1. 4H-SiC, O on the C site adjacent to O on the C site (O_C–O_C), 4H polytype, charge +1, spin 1/2, on the hexagonal site of C and the hexagonal site of C, about C1 symmetry, nucleus: C with 4 Si at 1.85 to 1.90 Å, 4.93 Å from the atom with the most spin: PBEsol on HSE06 geometries (remark: this charge is never the stable one) ¹³C Fermi contact term a 20.5 MHz, ¹³C anisotropic hyperfine parameter b (A∥ = a + 2b) 0.95 MHz, integrated spin magnetization in the atom's Voronoi volume 0.013 electrons